| crystal | symmetry | case | theory | ionization energy [eV] |
|---|---|---|---|---|
| Sr₃As₂ | Immm, #71 | (010) face, 8.9-Å-thick slab | r2SCAN+rVV10 | 3.19 |